According to r2SCAN molecular dynamics, the recoil ejection of Ga from the surface of In$_{0.5}$Ga$_{0.5}$As(110) surface without adsorbates (7.027 eV recoil of an Ga lying 0.84 Å below the topmost atom (3 Ga-As bonds to the surface) at 25° to the outward normal, random open azimuth, 1.46 nm² supercell, 0 K, one trajectory) has a F$_{restoring}$ on Ga at t = 13.35 fs of 1.87 eV/Å, a F$_{restoring}$ on Ga at t = 26.7 fs of 2.50 eV/Å, a F$_{restoring}$ on Ga at t = 44.28 fs of 0.63 eV/Å, a F$_{restoring}$ on Ga at t = 60.37 fs of 0.85 eV/Å, a F$_{restoring}$ on Ga at t = 77.48 fs of 0.98 eV/Å and a F$_{restoring}$ on Ga at t = 99.28 fs of 0.93 eV/Å.

At the r2SCAN level, La on Ni's site in amorphous Ni50Zr50 (mean over sites) (remark: not checked against measurements; a learned potential made the glass; some hops differ from the host atom's; only 2 sites gave a value; sites were chosen for an easy hop of the host's atom) shows a binding energy of the solute–V_Ni pair at neighbouring sites (positive = bound) of 0.99 eV.

At the PW6B95-D3(BJ)//ωB97X-D3(BJ) level, the gas-phase protolysis Rh(EtCp)(CO)2 + CH3SH → Rh(CH3S)(CO)2 + EtCpH (EtCpH: 1-ethylcyclopentadiene) (remark: the same calculation in ωB97M-V missed its lab check on activation energies; the saddle lies below the separated products; part of the path wasn't followed, so the barrier may be higher) shows a ΔH‡ (298 K, singlet path, vs. separated reactants) of 69.7 kJ mol⁻¹.

At the DD-r2SCAN + one-dimensional multiphonon theory with HSE06 coupling level, technetium incorporated on the titanium sublattice in antiferrodistortive strontium titanate (net spin moment: 0 μB for charge +3, 1 μB for charge +2) (remark: the carrier changes its orbital on the way; depends on the cell's size; may include a distortion of the host itself; other routes probably dominate; such values missed their lab check badly, and real capture can be far faster) shows a hole trapping cross-section at 300 K, direct multiphonon mechanism, trap charge +2 before capture of 8.1e-18 cm².

According to B3LYP-D4/C-PCM with 12 explicit outer waters, [Co(C$_7$H$_5$O$_2$)(H$_2$O)$_5$]+ in aqueous media (octahedral, quartet, ligand bound by 1 carboxyl O; ligand, in any protonation state: benzoate) has an avg. d(Co–O_carboxyl) of 2.113 Å, a mean Co–O(H2O) bond length of 2.142 Å, a number of solute–outer water hydrogen bonds with the solute as donor of 9 and a number of hydrogen bonds donated to the solute by outer-shell water molecules of 6.

According to DD-PBE0 on HSE06 geometries, a pair made of fluorine incorporated on the oxygen sublattice and titanium incorporated on the hafnium sublattice in ferroelectric orthorhombic hafnium oxide (charge 0, spin 1/2, on the O site with 3 Hf at a mean 2.10 Å, about C1 symmetry, nucleus: O with 1 Ti at 2.09 Å and 3 Hf at 2.11 to 2.21 Å, 2.09 Å from the atom with the most spin) (remark: the electron may be partly the host's own) has an isotropic hyperfine parameter a for ¹⁷O of 2.48 MHz, an anisotropic part b of the ¹⁷O hyperfine interaction (A∥ = a$_{iso}$ + 2b) of -1.39 MHz, a ¹⁷O quadrupole coupling constant of -1.23 MHz and a spin-up minus spin-down electron count in the atom's Voronoi cell of 0.004 electrons.

At the HSE06 on r2SCAN geometries level, an O atom (bonded to 3 Ga; 2.62 Å from the defect) at an O vacancy (charge 0; the missing O was bonded to 3 Ga; nearest metals Ga at 1.4 Å, Ga at 1.5 Å, Ga at 2.3 Å, Ga at 3.3 Å and Ga at 3.3 Å) in Ga$_2$O$_3$ in the amorphous phase (remark: such values missed their lab check; a learned potential made the glass) shows a ¹⁷O NMR quadrupolar coupling parameter C_Q of 5.63 MHz.

According to ωB97M-V/SMD//B3LYP-D4, Si–H bond scission by HF(aq) in the SiH(GeH$_3$)(OH)–H cluster model of SiGe (with 3 extra explicit water molecules and 1 M etchant, via an associative route) (remark: this method missed its lab check; the change with temperature is unreliable) has an activation free energy at 80 °C (largest rise from the reactants or any earlier minimum) of 77.4 kJ mol⁻¹ and a common logarithm of the transition-state theory (TST) rate per bond per second in 1 molar etchant at 80 °C of 1.4.

According to HSE06, a pair made of oxygen incorporated on the carbon sublattice and a silicon vacancy in 3C-silicon carbide (lowest formation energy configuration for each q) (remark: the spin is unsure; not checked against measurements) has a relaxation volume ΔV$_{rel}$ of the 0 charge state of -1.1 Å^3, a dE_f/dε for biaxial strain in the (001) plane, tension positive, q = 0 of 21 meV/%, a strain sensitivity of the defect formation energy under [110] uniaxial tensile stress, signed minimum over orientations (q = 0) of -22 meV/% and a highest slope of formation energy vs. tensile strain among defect orientations, uniaxial stress along [110], charge 0 of 45 meV/%.

At the HSE06 level, a pair made of silicon incorporated on the hafnium sublattice and an oxygen vacancy in HZO (Pc, #7) (polar orthorhombic phase, Hf and Zr in alternate (001) planes, charge +1, spin 1/2, on the O site with 2 Hf and 2 Zr at a mean 2.19 Å, about C1 symmetry, nucleus: Si with 5 O at 1.72 to 1.87 Å, part of the defect, 3.79 Å from the atom with the most spin) (remark: this charge is never the stable one; the isotropic part lacks core polarization) shows a smallest-magnitude principal value of the ²⁹Si hyperfine tensor of -5.77 MHz, an intermediate-magnitude principal value of the ²⁹Si hyperfine tensor of -5.84 MHz and a largest-magnitude principal component of A(²⁹Si) of -6.96 MHz.

At the HSE06 level, a carbon interstitial defect in β-silicon nitride (charge state -2) shows a nearest-neighbor C–N distance of 1.49 Å, a C–N stretching force constant for the nearest N atom of 19.5 eV/Å², a C–Si interatomic distance (2 closest Si neighbours) of 1.80 Å, a radial force constant k$_r$ between C and each of its 2 nearest Si neighbours of 18.0 eV/Å², a distance between C and its 3rd closest Si neighbor of 1.83 Å and a spring constant for stretching between carbon and the 3rd closest silicon atom of 15.1 eV/Å².

At the LAK on r2SCAN geometries level, an O atom (neighbours Ga at 1.86 Å (which has 3 O), Zn at 2.01 Å (4 O), Zn at 2.04 Å (4 O), Zn at 2.06 Å (4 O); H at 2.14 Å; 2.14 Å from the defect) at an O vacancy with one H 3.4 Å away (charge 0; as H on metal; the missing O was bonded to 2 Ga and 1 Zn; the metals nearest to the vacant site are Ga at 1.3 Å, Ga at 2.0 Å, Zn at 2.6 Å, Zn at 3.1 Å and Zn at 3.4 Å) in amorphous In-Ga-Zn oxide (In:Ga:Zn = 1:1:2) (remark: not checked against measurements; a learned potential made the glass; this form is never the stable one in HSE06) shows a ¹⁷O isotropic hyperfine coupling constant of -47.6 MHz, a ¹⁷O hyperfine principal value (smallest in magnitude) of -34.6 MHz, an oxygen-17 principal hyperfine parameter A of intermediate magnitude of -35.1 MHz and a principal ¹⁷O HFCC (largest in magnitude) of -73.0 MHz.

At the r2SCAN on r2SCAN+rVV10 geometries level, an N atom (in C4H13N2OTi; bonded to 2 C and Ti, and to Ga of the surface) of the adsorbed product of the step O-Ti(NMe2)3* + H2O → O-Ti(NMe2)2(OH)* + HNMe2 (earlier: Ti(NMe2)4 binds at O-H and loses NMe2 as HNMe2) on non-crystalline InGaZnO$_4$ carrying 6.9 OH per nm² of surface (θ = 0.86 nm⁻²) (remark: one small patch, and a learned potential made the glass; the surface is metastable, as it has a lower form; the product may have lower forms) shows a Bader effective charge of nitrogen in the ground state of -1.27 e, a final-state Bader charge of N, including the core-hole charge of -1.20 e and a core-hole-induced increase in the adsorbate's Bader electron count (overestimates CT) of 0.29.

According to HSE06 on r2SCAN geometries, an In atom (bonded to 5 O; 3.48 Å from the defect) at an O vacancy holding one H (charge -1; as H on metal; the missing O was bonded to 2 In, 1 Ga and 1 Zn; nearest metals Ga at 2.1 Å, In at 2.1 Å, Zn at 2.5 Å, In at 2.5 Å and In at 3.6 Å) in a-InGaZnO (In:Ga:Zn = 3:2:1) (remark: such values missed their lab check, which had only other elements; a learned potential made the glass; metals trap two of the electrons, and in HSE06 such forms are almost never as stable as charge +1; includes a lasting rearrangement of the glass) has a ¹¹⁵In quadrupolar coupling constant C_Q of -194 MHz.

According to HSE06 (partly with r2SCAN force constants) + T-matrix and Boltzmann transport, iridium on a lattice site in carbon (Fd$\bar{3}$m, #227) (charge state -1, free-carrier scattering neglected, defect concentration 1 × 10²⁰ cm⁻³) (remark: the same calculation in r2SCAN missed its lab check on dopants that give free carriers; from a small supercell, whose images affect the defect strongly; the force constants are rough) has an average phonon-defect scattering rate at 4 THz due to force-constant changes only of 1.5 ns⁻¹, an average phonon-defect scattering rate at 6 THz due to force-constant changes only of 9.6 ns⁻¹, an average phonon-defect scattering rate at 8 THz due to force-constant changes only of 45 ns⁻¹, an average phonon-defect scattering rate at 12 THz due to force-constant changes only of 270 ns⁻¹, an average phonon-defect scattering rate at 16 THz due to force-constant changes only of 180 ns⁻¹ and an average phonon-defect scattering rate at 24 THz due to force-constant changes only of 110 ns⁻¹.

At the HSE06 on r2SCAN geometries level, an O atom (bonded to 4 In; 3.41 Å from the defect) at an O vacancy with one H 2.5 Å away (charge -1; as H on metal; the missing O was bonded to 3 In; the metals nearest to the vacant site are In at 1.7 Å, In at 2.0 Å, In at 2.5 Å, In at 3.3 Å and In at 4.0 Å) in In$_2$O$_3$ in the amorphous phase (remark: such values missed their lab check; a learned potential made the glass; it may ionize in a larger cell; metals trap two of the electrons, and in HSE06 such forms are almost never as stable as charge +1) shows a ¹⁷O NMR quadrupolar coupling parameter C_Q of -1.53 MHz.

At the rev-vdW-DF2 level, Mo(CH$_2$CHCHCH$_2$)$_3$* dissociation to Mo(CH$_2$CHCHCH$_2$)$_2$(CH$_2$CHCCH$_2$)* + H* at the (110) surface of molybdenum (remark: this method missed its lab check; the barrier may be far too high, as the path may not begin at the reactant's lowest pose) shows an activation barrier relative to the adsorbed reactant of 0.93 eV.

At the ωB97M-V//ωB97X-D3(BJ) level, gaseous V(O)Et3 (name: triethyloxovanadium) shows a change in cation energy upon geometry optimization from the neutral structure (cation rearranges) of -3.31 eV and an energy change on structural relaxation of the anion after vertical electron attachment of -0.58 eV.

At the transition-state theory on rev-vdW-DF2//r2SCAN+rVV10 level, the etch step (*Ge)GeH(OH)2 + HF(g) → *GeH + GeHF(OH)2(g) (HF breaking the last Ge-Ge back bond) on H-terminated Ge(111) (one H per surface Ge atom) (1.25 nm² surface cell) (remark: r2SCAN+rVV10 missed its lab check on barriers) shows a log10 of the reaction rate per free site in s⁻¹ from the gas phase at 1 Torr and 25 °C of -17.4, a log10 of the reaction rate per free site in s⁻¹ from the gas phase at 1 Torr and 250 °C of -8.8, a log10 of the reaction rate per free site in s⁻¹ from the gas phase at 1 Torr and 600 °C of -4.2, a log10 of the rate constant in s⁻¹ for reaction from the adsorbed state at 25 °C of -14.8, a log10 of the rate constant in s⁻¹ for reaction from the adsorbed state at 250 °C of -2.9 and a log10 of the rate constant in s⁻¹ for reaction from the adsorbed state at 600 °C of 3.4.

According to r2SCAN+rVV10, the reaction Ge-Se + HBr → Ge-Br + H-Se of one molecule with one Ge-Se bond in GeSe$_2$ glass (in the cleavage product of an individual 2.39 Å Ge–Se bond chosen for a low-lying transition state, target Ge bearing 4 Se, departing Se shared by 2 Ge, bridging angle 103°) (remark: a learned potential made the glass) has a net charge on the attacked Ge by Bader partitioning of 1.05 e, a Bader charge on the leaving Se atom of -0.20 e, a net Bader charge on the reacting molecule's Br of -0.42 e and a QTAIM charge of the transferred H atom of -0.04 e.

At the PBEsol on rescaled r2SCAN geometries level, W2N (I41/amd) (remark: not checked against measurements) shows a bulk ballistic G/A along [100] (T = 300 K) of 0.917 ×10¹⁵ S/m².

At the HSE06+D3(BJ) level, a Se vacancy plus one Cl atom near the interface of amorphous HfO$_2$ on monolayer WSe$_2$ (interface 1, 1.6 Å deep in the monolayer WSe$_2$) (remark: one site in one model; not checked against measurements) shows a passivation reaction energy (negative if exothermic) exchanging atoms with Cl$_2$ molecules at a Fermi level at mid-gap of monolayer WSe$_2$ of -2.59 eV and a passivation reaction energy (negative if exothermic) from HCl, releasing 1/2 H2 (Fermi level at mid-gap of monolayer WSe2) of -1.61 eV.

According to HSE06 on r2SCAN+rVV10 geometries, Li/P co-substituted GaN in the layered hexagonal phase, kept flat, with cation-site fractions of 8.33% and 8.33%, respectively (zero stress, one Ga$_{40}$Li$_4$P$_4$N$_{48}$ special quasirandom structure (SQS)) (remark: this method missed its lab check) has a calculated bandgap (counting any defect levels) of 2.27 eV.

At the r2SCAN level, one excess Cd atom in niobium disilicide (P6$_2$22, #180) (on a Si site, having kicked out the Si atom) shows a local magnetic moment on Cd of 0 μ_B, an Ω$_{rel}$ of 26.1 Å^3, a minimum Cd-Si distance of 2.53 Å and a minimum Cd-Nb distance of 2.72 Å.